Relaxed structures from a DFT study of these cases:
- N on O's site with added H near the interface of amorphous Al2O3 on β-Ga2O3(-201)
- N on O's site near the interface of amorphous Al2O3 on β-Ga2O3(-201)

They can include metastable forms and reference structures, such as a clean host or a free molecule. Learned potentials proposed many of the starting structures, and made any amorphous part.

A periodic cell (Al48Ga60NO161, charge +1, net moment 2 μB), relaxed in HSE06:
270
Lattice="10.5862 0 0 0.3246 10.5813 0 0 0 25.3893" pbc="T T T"
Al 0.462 9.94 0.014
Ga 5.973 8.685 0.108
Ga 3.679 6.661 0.197
Ga 9.878 2.256 0.338
Ga 7.833 0.143 0.409
Ga 1.688 4.243 0.417
O 3.373 4.86 0.815
O 5.448 6.946 0.776
O 7.601 9.083 1.039
O 0.986 2.681 1.074
O 6.219 4.017 1.145
O 0.395 5.516 1.072
O 4.764 9.949 1.102
O 9.592 0.466 1.175
O 3.882 1.912 1.225
O 8.394 6.131 1.168
O 6.654 1.426 1.268
O 2.615 7.682 1.283
O 10.485 8.487 1.319
O 1.842 10.426 1.306
O 8.836 3.373 1.433
Ga 6.459 5.883 1.995
Ga 4.339 3.764 2.063
Ga 3.212 9.275 2.135
Ga 2.073 1.606 2.207
Ga 1.044 7.177 2.229
Ga 8.696 8.019 2.167
Ga 5.068 0.797 2.391
Ga 7.278 2.893 2.46
Ga 9.392 4.936 2.47
Ga 10.845 10.107 2.614
O 4.943 5.309 3.111
O 7.125 7.358 3.147
O 2.767 3.208 3.16
O 3.307 0.389 3.271
O 5.505 2.538 3.311
O 9.898 6.708 3.262
O 7.675 4.625 3.354
O 2.072 6.032 3.442
O 4.28 8.188 3.416
O 1.496 8.829 3.391
O 0.627 1.077 3.474
O 9.263 9.441 3.462
O 6.443 10.267 3.515
O 8.318 1.764 3.623
O 10.522 3.93 3.594
Ga 3.79 6.49 3.942
Ga 5.982 8.538 3.968
Ga 7.79 0.095 4.131
Ga 10.012 2.259 4.146
Ga 1.666 4.353 4.07
Ga 3.156 0.547 5.109
Ga 9.775 6.868 5.12
Ga 5.366 2.691 5.151
Ga 7.578 4.731 5.191
Ga 1.439 8.937 5.216
O 4.861 1 5.649
O 9.256 5.216 5.742
O 3.102 9.449 5.74
O 7.067 3.058 5.751
O 0.851 7.298 5.751
O 4.218 3.853 5.942
O 1.496 4.497 5.944
O 6.404 5.917 5.924
O 3.682 6.616 5.866
O 5.899 8.711 5.879
O 10.872 10.189 5.941
O 7.682 0.179 6.009
O 2.064 1.737 5.963
O 9.866 2.38 6.005
O 8.636 8.049 5.986
Ga 6.186 10.541 6.836
Ga 7.044 7.419 6.866
Ga 4.102 8.342 6.931
Ga 9.367 9.598 6.869
Ga 0.533 1.162 6.994
Ga 8.113 2.03 7.023
Ga 2.686 3.262 6.985
Ga 10.292 4.152 6.994
Ga 4.843 5.371 6.953
Ga 1.898 6.236 6.962
O 2.521 7.798 7.943
O 4.754 9.901 7.944
O 9.306 0.75 7.99
O 6.535 1.406 7.967
O 0.918 2.91 7.999
O 8.721 3.585 8.008
O 3.108 5.034 7.992
O 0.332 5.687 7.996
O 5.299 7.139 7.968
O 1.568 0.062 8.206
O 3.745 2.176 8.195
O 5.902 4.302 8.204
O 8.063 6.456 8.216
O 10.249 8.558 8.216
N 7.339 9.195 8.211
Ga 3.261 0.501 8.777
Ga 5.419 2.63 8.803
Ga 7.572 4.775 8.815
Ga 9.766 6.871 8.8
Ga 1.383 8.972 8.783
Ga 9.195 0.908 9.863
Ga 0.797 3.042 9.869
Ga 2.991 5.153 9.872
Ga 5.179 7.263 9.851
Ga 7.349 9.373 10.139
O 0.31 1.349 10.382
O 2.502 3.465 10.386
O 4.688 5.59 10.414
O 6.86 7.651 10.481
O 9.08 9.812 10.458
O 3.123 0.638 10.627
O 8.03 2.103 10.627
O 10.221 4.236 10.632
O 4.021 8.454 10.62
O 1.27 9.088 10.636
O 5.836 0.029 10.695
O 5.298 2.776 10.658
O 7.48 4.887 10.677
O 1.839 6.341 10.669
O 9.679 6.994 10.661
Ga 1.351 0.29 11.633
Ga 6.474 1.564 11.707
Ga 3.529 2.423 11.676
Ga 8.672 3.646 11.652
Ga 5.695 4.539 11.716
Ga 0.265 5.765 11.685
Ga 2.471 7.874 11.665
Ga 10.113 8.73 11.705
Ga 4.617 10.002 11.684
Ga 7.899 6.609 11.758
O 1.968 1.828 12.616
O 4.116 3.98 12.647
O 8.513 8.196 12.649
O 10.72 10.296 12.638
O 4.71 1.198 12.746
O 6.926 3.294 12.742
O 6.32 6.057 12.723
O 2.879 9.618 12.676
O 7.528 0.442 12.845
O 9.713 2.576 12.824
O 9.125 5.421 12.777
O 0.688 7.541 12.796
O 5.692 8.911 12.845
O 1.3 4.682 12.85
O 3.471 6.851 12.949
Ga 9.224 0.902 13.365
Ga 0.814 3.01 13.4
Ga 2.961 5.161 13.468
Ga 5.165 7.273 13.483
Ga 7.367 9.358 13.457
Al 2.79 9.737 14.453
Al 4.662 1.215 14.552
Al 6.888 3.383 14.552
Al 9.144 5.498 14.61
Al 0.562 7.647 14.621
O 4.449 10.151 14.943
O 6.298 1.76 15.001
O 1.296 0.253 15.147
O 8.55 3.878 15.067
O 0.193 5.978 15.118
O 9.085 0.983 15.194
O 0.732 2.912 15.22
O 5.667 4.531 15.217
O 2.163 8.243 15.169
O 2.877 5.046 15.27
O 8.016 6.681 15.315
O 5.344 7.376 15.322
O 7.267 9.495 15.28
O 3.52 2.315 15.375
O 9.982 8.762 15.407
Al 6.441 6.072 15.926
Al 1.847 1.717 16.02
Al 7.305 0.687 16.133
Al 4.06 3.903 16.117
Al 9.642 2.738 16.217
Al 5.562 9.056 16.183
Al 10.498 10.362 16.183
Al 8.457 8.302 16.445
Al 1.365 5.165 16.459
Al 2.335 8.321 16.979
O 5.633 0.136 17.058
O 0.108 1.381 17.126
O 7.969 2.276 17.051
O 10.487 4.176 17.185
O 8.716 10.217 17.25
O 1.496 6.794 17.346
O 6.749 8.084 17.348
O 3.947 9.052 17.263
O 2.661 4.195 17.439
O 6.933 5.251 17.394
O 1.035 9.469 17.454
O 2.599 1.036 17.552
O 5.096 3.525 17.675
O 9.305 7.195 17.71
Al 4.087 0.143 17.919
Al 6.975 3.407 18.088
Al 1.073 0.433 18.29
Al 8.207 5.944 18.366
Al 3.817 4.122 18.737
Al 0.323 7.415 18.695
Al 7.785 0.527 18.837
Al 10.213 4.102 18.916
O 8.463 4.255 18.978
Al 6.625 8.264 19.122
O 6.625 1.911 19.162
O 10.694 5.743 19.556
O 2.105 7.907 19.62
O 4.364 0.442 19.666
O 4.171 5.565 19.674
O 7.477 6.799 19.725
O 4.922 8.339 19.718
O 7.542 9.624 19.718
O 9.133 0.678 19.906
O 0.454 2.869 19.858
O 10.303 8.581 19.924
O 1.157 0.173 19.957
O 3.482 2.937 20.002
Al 3.605 7.178 20.124
Al 5.213 2.063 20.274
Al 1.931 3.061 20.813
Al 1.231 9.104 20.839
Al 4.409 9.711 20.794
Al 10.521 1.27 20.905
Al 9.06 9.595 20.868
O 5.804 3.716 20.968
Al 5.026 5.297 21.342
Al 0.32 5.812 21.303
Al 7.984 6.485 21.396
O 1.659 4.651 21.663
O 9.237 5.229 21.842
O 4.088 6.86 21.808
O 2.91 9.42 21.762
O 8.648 8.02 21.919
O 10.598 10.233 21.924
O 5.408 1.47 21.971
O 1.561 1.821 21.951
O 0.904 7.308 22
O 6.405 6.237 22.078
O 5.528 9.319 22.093
O 9.489 2.202 22.246
O 8.143 10.523 22.338
Al 6.157 0.063 22.747
Al 5.604 3.131 22.75
O 4.287 4.406 22.766
Al 5.482 7.641 22.819
Al 8.887 3.729 22.899
Al 9.262 0.638 23.209
Al 2.644 4.755 23.156
O 7.188 3.692 23.485
Al 3.102 9.402 23.547
Al 1.73 1.715 23.669
Al 0.974 7.365 23.727
Al 8.624 8.301 23.658
O 6.917 7.971 23.985
O 3.047 0.525 24.095
O 2.053 3.404 24.14
O 2.186 6.12 24.215
O 9.861 7.045 24.241
O 4.263 8.15 24.189
O 1.527 8.943 24.262
O 0.234 1.025 24.361
O 5.267 2.414 24.4
O 9.737 4.144 24.42
O 9.413 9.726 24.41
O 6.193 10.497 24.504
O 8.257 1.673 24.688
Al 4.483 0.972 25.127
Al 6.815 2.875 25.127
Al 9.581 5.662 25.292

A periodic cell (Al48Ga60HNO161), relaxed in r2SCAN:
271
Lattice="10.5862 0 0 0.3246 10.5813 0 0 0 25.3893" pbc="T T T"
Al 0.472 9.944 0.022
Ga 5.985 8.688 0.125
Ga 3.699 6.662 0.205
Ga 9.892 2.265 0.343
Ga 7.84 0.153 0.414
Ga 1.708 4.242 0.436
O 3.397 4.862 0.816
O 5.466 6.947 0.782
O 7.62 9.085 1.035
O 1 2.681 1.08
O 0.416 5.525 1.062
O 4.776 9.96 1.097
O 9.605 0.477 1.174
O 3.896 1.919 1.239
O 6.219 4.026 1.161
O 8.403 6.142 1.16
O 6.665 1.441 1.266
O 2.627 7.698 1.262
O 10.503 8.501 1.302
O 1.868 10.439 1.304
O 8.828 3.399 1.406
Ga 6.475 5.897 2.023
Ga 4.358 3.771 2.088
Ga 2.098 1.611 2.228
Ga 1.061 7.183 2.217
Ga 8.71 8.034 2.182
Ga 3.233 9.277 2.154
Ga 5.081 0.801 2.418
Ga 7.283 2.914 2.48
Ga 9.397 4.954 2.474
Ga 10.867 10.124 2.621
O 4.961 5.314 3.129
O 2.783 3.222 3.157
O 9.92 6.723 3.246
O 7.142 7.37 3.155
O 3.341 0.395 3.305
O 5.526 2.53 3.344
O 7.685 4.652 3.363
O 2.092 6.039 3.419
O 4.307 8.184 3.402
O 1.528 8.833 3.371
O 0.649 1.094 3.467
O 9.284 9.46 3.452
O 6.464 10.252 3.498
O 8.348 1.782 3.586
O 10.544 3.941 3.563
Ga 3.805 6.496 3.957
Ga 6 8.531 4.03
Ga 7.797 0.12 4.113
Ga 10.033 2.275 4.14
Ga 1.682 4.366 4.069
Ga 9.796 6.879 5.113
Ga 3.267 0.534 5.169
Ga 5.426 2.649 5.211
Ga 7.585 4.791 5.216
Ga 1.494 8.931 5.201
O 4.971 0.952 5.738
O 7.126 3.092 5.748
O 9.3 5.215 5.721
O 0.885 7.296 5.729
O 3.145 9.435 5.735
O 1.525 4.497 5.932
O 3.684 6.602 5.863
O 8.655 8.067 5.922
O 5.874 8.697 5.897
O 0.358 10.219 5.879
O 7.766 0.253 5.965
O 2.13 1.736 5.964
O 9.917 2.401 5.988
O 4.272 3.85 5.952
O 6.448 5.984 5.973
Ga 9.418 9.62 6.729
Ga 0.571 1.177 6.984
Ga 8.154 2.034 7.008
Ga 2.728 3.27 6.984
Ga 10.323 4.159 6.986
Ga 4.888 5.392 6.96
Ga 1.935 6.241 6.95
Ga 7.078 7.515 7.01
Ga 4.137 8.359 6.955
Ga 6.319 10.47 7.037
O 2.534 7.799 7.943
O 9.364 0.756 7.961
O 6.596 1.473 8.006
O 0.95 2.913 7.993
O 8.778 3.566 8.021
O 3.123 5.021 7.991
O 0.382 5.681 7.997
O 5.251 7.098 7.998
O 4.719 9.904 7.986
N 7.363 9.159 8.101
O 1.565 0.078 8.209
O 3.756 2.197 8.222
O 5.925 4.324 8.226
O 8.128 6.396 8.219
O 10.273 8.559 8.159
H 8.368 9.191 8.279
Ga 3.259 0.515 8.779
Ga 5.437 2.651 8.806
Ga 7.614 4.748 8.82
Ga 9.806 6.868 8.783
Ga 1.389 8.978 8.76
Ga 9.154 0.877 9.826
Ga 0.765 3.027 9.853
Ga 2.96 5.133 9.86
Ga 5.134 7.229 9.861
Ga 7.224 9.338 9.987
O 0.264 1.342 10.39
O 2.465 3.455 10.409
O 8.978 9.789 10.422
O 4.645 5.564 10.453
O 6.803 7.631 10.516
O 3.085 0.641 10.635
O 8.013 2.09 10.623
O 10.196 4.233 10.622
O 9.664 6.998 10.649
O 3.979 8.439 10.622
O 1.23 9.09 10.618
O 5.786 0.016 10.669
O 5.279 2.772 10.668
O 7.462 4.875 10.687
O 1.809 6.333 10.652
Ga 1.316 0.281 11.617
Ga 8.651 3.632 11.645
Ga 6.454 1.536 11.677
Ga 3.503 2.405 11.673
Ga 5.674 4.515 11.721
Ga 0.24 5.762 11.675
Ga 7.867 6.601 11.746
Ga 2.428 7.866 11.657
Ga 10.054 8.729 11.657
Ga 4.585 9.986 11.669
O 1.946 1.804 12.636
O 10.68 10.277 12.624
O 4.691 1.18 12.74
O 6.912 3.277 12.743
O 4.101 3.947 12.679
O 8.506 8.164 12.675
O 2.845 9.61 12.671
O 7.493 0.436 12.846
O 9.687 2.575 12.834
O 9.108 5.413 12.774
O 6.304 6.029 12.752
O 0.671 7.537 12.778
O 1.273 4.679 12.85
O 3.439 6.843 12.948
O 5.653 8.904 12.852
Ga 9.195 0.892 13.349
Ga 0.794 3.002 13.393
Ga 7.343 9.34 13.429
Ga 2.941 5.148 13.459
Ga 5.138 7.256 13.475
Al 2.771 9.735 14.441
Al 4.645 1.212 14.538
Al 6.87 3.377 14.541
Al 9.126 5.494 14.599
Al 0.547 7.644 14.594
O 4.427 10.15 14.949
O 6.278 1.757 15.007
O 1.274 0.248 15.147
O 8.528 3.874 15.077
O 10.761 5.976 15.115
O 9.067 0.982 15.186
O 0.717 2.918 15.221
O 5.649 4.524 15.218
O 2.148 8.236 15.159
O 2.861 5.048 15.268
O 7.998 6.677 15.318
O 5.315 7.368 15.323
O 7.248 9.487 15.265
O 3.503 2.311 15.368
O 9.971 8.756 15.395
Al 6.419 6.065 15.922
Al 1.834 1.717 16.015
Al 7.291 0.673 16.118
Al 4.046 3.898 16.104
Al 9.626 2.735 16.214
Al 5.545 9.05 16.173
Al 10.483 10.355 16.172
Al 1.346 5.16 16.448
Al 8.445 8.293 16.426
Al 2.327 8.311 16.966
O 5.627 0.13 17.063
O 0.094 1.377 17.126
O 7.961 2.257 17.069
O 10.467 4.178 17.186
O 8.711 10.203 17.237
O 1.492 6.784 17.346
O 6.738 8.081 17.343
O 3.935 9.047 17.266
O 2.639 4.18 17.438
O 6.918 5.246 17.398
O 1.022 9.456 17.454
O 2.588 1.034 17.55
O 5.083 3.509 17.669
O 9.299 7.191 17.703
Al 4.078 0.143 17.921
Al 6.963 3.403 18.093
Al 1.061 0.425 18.288
Al 8.199 5.941 18.364
Al 3.804 4.117 18.727
Al 0.316 7.423 18.686
Al 7.79 0.541 18.818
Al 10.209 4.104 18.92
O 8.456 4.253 18.988
Al 6.623 8.273 19.115
O 6.619 1.911 19.172
O 10.698 5.746 19.555
O 2.1 7.905 19.625
O 4.359 0.445 19.67
O 4.175 5.563 19.661
O 7.476 6.806 19.724
O 4.921 8.343 19.715
O 7.541 9.635 19.71
O 9.144 0.689 19.886
O 0.46 2.872 19.859
O 10.295 8.584 19.923
O 1.165 0.169 19.958
O 3.485 2.941 20.006
Al 3.606 7.177 20.114
Al 5.209 2.065 20.281
Al 1.936 3.067 20.82
Al 4.41 9.714 20.799
Al 10.527 1.274 20.902
Al 1.228 9.1 20.851
Al 9.054 9.606 20.866
O 5.816 3.72 20.97
Al 5.033 5.3 21.338
Al 0.328 5.823 21.302
Al 7.988 6.497 21.396
O 1.666 4.66 21.668
O 9.243 5.24 21.838
O 4.09 6.862 21.801
O 2.913 9.425 21.771
O 8.644 8.035 21.926
O 10.599 10.24 21.921
O 5.395 1.476 21.98
O 1.574 1.822 21.955
O 0.906 7.327 22
O 6.411 6.239 22.08
O 5.543 9.319 22.088
O 9.498 2.212 22.235
O 8.145 10.554 22.318
Al 6.162 0.071 22.747
Al 5.613 3.137 22.764
O 4.296 4.412 22.768
Al 5.487 7.643 22.827
Al 8.896 3.738 22.896
Al 9.264 0.649 23.213
Al 2.653 4.76 23.166
O 7.199 3.706 23.492
Al 3.109 9.409 23.559
Al 1.747 1.718 23.677
Al 0.985 7.371 23.733
Al 8.632 8.292 23.675
O 6.923 7.966 23.994
O 3.065 0.53 24.102
O 2.072 3.406 24.148
O 2.197 6.13 24.212
O 9.871 7.042 24.239
O 4.273 8.154 24.189
O 1.53 8.953 24.259
O 0.245 1.029 24.356
O 5.28 2.421 24.412
O 9.764 4.146 24.406
O 9.418 9.731 24.402
O 6.211 10.501 24.504
O 8.269 1.677 24.677
Al 4.499 0.972 25.146
Al 6.83 2.884 25.148
Al 9.593 5.657 25.294

A periodic cell (Al48Ga60HNO161, charge +1, net moment 1 μB), relaxed in r2SCAN:
271
Lattice="10.5862 0 0 0.3246 10.5813 0 0 0 25.3893" pbc="T T T"
Al 0.454 9.934 0.019
Ga 5.962 8.674 0.113
Ga 3.668 6.654 0.203
Ga 9.876 2.251 0.333
Ga 7.821 0.134 0.409
Ga 1.681 4.231 0.432
O 3.366 4.853 0.829
O 5.436 6.936 0.785
O 7.588 9.074 1.048
O 0.976 2.671 1.095
O 0.386 5.509 1.073
O 4.758 9.942 1.109
O 9.584 0.463 1.18
O 3.875 1.905 1.237
O 6.201 4.008 1.157
O 8.377 6.118 1.155
O 6.646 1.417 1.275
O 2.601 7.681 1.284
O 10.475 8.484 1.312
O 1.842 10.422 1.314
O 8.812 3.368 1.412
Ga 6.45 5.866 1.997
Ga 4.331 3.752 2.076
Ga 3.204 9.269 2.15
Ga 2.074 1.592 2.222
Ga 1.029 7.175 2.234
Ga 8.686 8.013 2.171
Ga 5.066 0.779 2.406
Ga 7.267 2.878 2.467
Ga 9.379 4.93 2.46
Ga 10.831 10.101 2.62
O 4.936 5.296 3.126
O 7.122 7.335 3.146
O 2.764 3.195 3.175
O 3.315 0.378 3.299
O 5.5 2.512 3.335
O 9.884 6.7 3.251
O 7.666 4.608 3.354
O 2.059 6.027 3.431
O 4.272 8.183 3.412
O 1.47 8.822 3.407
O 0.63 1.057 3.494
O 9.25 9.437 3.469
O 6.444 10.257 3.533
O 8.318 1.769 3.62
O 10.513 3.927 3.578
Ga 3.776 6.487 3.932
Ga 5.983 8.521 3.955
Ga 10.016 2.254 4.13
Ga 1.655 4.35 4.058
Ga 7.793 0.099 4.159
Ga 3.169 0.508 5.146
Ga 9.742 6.863 5.111
Ga 5.349 2.633 5.176
Ga 7.557 4.714 5.188
Ga 1.345 8.953 5.24
O 4.872 0.952 5.749
O 9.239 5.2 5.737
O 0.823 7.276 5.748
O 3.037 9.421 5.746
O 7.031 3.058 5.802
O 4.198 3.824 5.934
O 1.474 4.489 5.931
O 6.375 5.908 5.888
O 3.65 6.603 5.855
O 8.583 8.039 5.931
O 5.86 8.664 5.861
O 7.65 0.316 6.009
O 2.04 1.702 5.96
O 9.873 2.384 5.99
O 10.755 10.159 6.003
Ga 4.812 5.381 6.905
Ga 7.037 7.388 6.851
Ga 4.057 8.331 6.935
Ga 6.2 10.361 6.877
Ga 0.498 1.121 6.994
Ga 8.165 2.032 6.962
Ga 2.64 3.25 6.951
Ga 10.283 4.148 6.988
Ga 1.874 6.229 6.955
Ga 9.224 9.552 7.018
O 5.307 7.147 7.946
O 4.666 9.883 7.943
O 9.278 0.8 8.038
O 0.902 2.897 7.992
O 8.71 3.581 7.995
O 3.101 5.023 7.981
O 0.336 5.652 8.012
O 2.526 7.755 7.97
N 7.494 9.4 8.041
O 6.477 1.525 8.13
O 1.524 0.055 8.224
O 3.68 2.191 8.186
O 5.881 4.371 8.182
O 8.068 6.449 8.198
O 10.296 8.503 8.227
Ga 3.225 0.498 8.764
Ga 5.239 2.819 8.843
Ga 7.575 4.774 8.804
Ga 9.774 6.846 8.808
Ga 1.395 8.945 8.797
H 6.719 1.067 8.953
Ga 5.192 7.272 9.825
Ga 9.254 0.91 9.912
Ga 0.812 3.064 9.857
Ga 2.977 5.191 9.857
Ga 7.405 9.346 9.942
O 0.358 1.371 10.415
O 2.52 3.49 10.389
O 4.686 5.602 10.409
O 6.881 7.671 10.436
O 9.101 9.813 10.472
O 5.913 0.047 10.599
O 3.151 0.657 10.621
O 8.038 2.107 10.613
O 10.224 4.25 10.618
O 4.034 8.467 10.597
O 1.284 9.103 10.648
O 5.29 2.81 10.677
O 7.475 4.892 10.664
O 1.827 6.371 10.653
O 9.669 6.991 10.667
Ga 1.384 0.291 11.65
Ga 4.668 10.012 11.62
Ga 6.499 1.56 11.705
Ga 3.537 2.441 11.688
Ga 8.679 3.664 11.652
Ga 5.7 4.562 11.726
Ga 0.269 5.776 11.689
Ga 7.912 6.633 11.733
Ga 2.484 7.893 11.662
Ga 10.122 8.74 11.709
O 2.002 1.83 12.644
O 4.751 1.192 12.716
O 6.939 3.303 12.734
O 4.134 3.988 12.673
O 6.336 6.083 12.708
O 8.543 8.182 12.674
O 2.907 9.625 12.668
O 10.745 10.3 12.654
O 7.55 0.453 12.844
O 9.73 2.583 12.814
O 1.317 4.69 12.838
O 9.127 5.415 12.77
O 0.7 7.54 12.793
O 5.714 8.931 12.807
O 3.484 6.863 12.932
Ga 9.246 0.91 13.37
Ga 0.83 3.02 13.4
Ga 7.389 9.363 13.436
Ga 2.972 5.179 13.472
Ga 5.176 7.301 13.464
Al 2.804 9.743 14.445
Al 4.677 1.218 14.53
Al 6.896 3.39 14.546
Al 9.146 5.502 14.603
Al 0.573 7.649 14.616
O 4.467 10.155 14.931
O 6.308 1.765 14.991
O 1.31 0.264 15.143
O 8.557 3.878 15.064
O 0.198 5.976 15.11
O 9.098 0.995 15.196
O 0.746 2.935 15.223
O 5.674 4.542 15.204
O 2.177 8.244 15.16
O 2.889 5.068 15.273
O 8.019 6.688 15.308
O 5.343 7.389 15.304
O 7.274 9.501 15.265
O 3.533 2.321 15.351
O 9.994 8.766 15.4
Al 6.44 6.084 15.923
Al 1.864 1.731 16.018
Al 7.312 0.689 16.125
Al 4.071 3.907 16.101
Al 9.646 2.743 16.22
Al 5.568 9.064 16.171
Al 10.508 10.365 16.184
Al 8.467 8.303 16.435
Al 1.361 5.16 16.452
Al 2.348 8.317 16.973
O 5.648 0.142 17.057
O 0.119 1.389 17.127
O 7.972 2.272 17.057
O 10.475 4.185 17.187
O 8.727 10.211 17.241
O 1.505 6.789 17.34
O 6.749 8.082 17.336
O 3.957 9.058 17.256
O 2.646 4.166 17.426
O 6.938 5.25 17.388
O 1.049 9.471 17.45
O 2.615 1.047 17.55
O 5.096 3.52 17.662
O 9.313 7.192 17.701
Al 4.1 0.149 17.921
Al 6.975 3.406 18.093
Al 1.087 0.439 18.291
Al 8.216 5.939 18.363
Al 3.807 4.107 18.723
Al 0.329 7.415 18.692
Al 7.789 0.529 18.829
Al 10.215 4.097 18.921
O 8.462 4.25 18.99
Al 6.622 8.261 19.113
O 6.622 1.909 19.165
O 10.703 5.74 19.555
O 2.101 7.902 19.619
O 4.37 0.435 19.67
O 4.169 5.553 19.661
O 7.479 6.798 19.719
O 4.919 8.33 19.714
O 7.539 9.623 19.709
O 9.138 0.68 19.898
O 0.462 2.863 19.857
O 10.298 8.579 19.921
O 1.165 0.168 19.958
O 3.486 2.929 20
Al 3.603 7.167 20.115
Al 5.214 2.057 20.28
Al 1.938 3.057 20.818
Al 1.228 9.098 20.847
Al 4.408 9.703 20.796
Al 10.525 1.267 20.903
Al 9.053 9.593 20.865
O 5.812 3.711 20.97
Al 5.026 5.289 21.337
Al 0.326 5.811 21.303
Al 7.984 6.484 21.391
O 1.662 4.648 21.67
O 9.24 5.229 21.839
O 4.081 6.851 21.803
O 2.908 9.418 21.768
O 8.642 8.021 21.921
O 10.598 10.23 21.925
O 5.395 1.466 21.98
O 1.568 1.814 21.956
O 0.904 7.314 21.999
O 6.404 6.23 22.074
O 5.534 9.307 22.091
O 9.492 2.2 22.24
O 8.138 10.533 22.324
Al 6.154 0.058 22.747
Al 5.605 3.129 22.759
O 4.288 4.401 22.769
Al 5.478 7.63 22.822
Al 8.89 3.728 22.891
Al 9.255 0.635 23.208
Al 2.646 4.749 23.167
O 7.192 3.698 23.49
Al 3.098 9.4 23.555
Al 1.733 1.709 23.676
Al 0.973 7.362 23.73
Al 8.62 8.284 23.666
O 6.913 7.952 23.994
O 3.049 0.52 24.105
O 2.058 3.396 24.153
O 2.185 6.119 24.22
O 9.86 7.034 24.24
O 4.261 8.147 24.194
O 1.521 8.942 24.266
O 0.232 1.02 24.363
O 5.269 2.413 24.411
O 9.75 4.129 24.414
O 9.403 9.719 24.409
O 6.195 10.49 24.508
O 8.249 1.663 24.682
Al 4.484 0.969 25.137
Al 6.82 2.878 25.134
Al 9.575 5.648 25.287
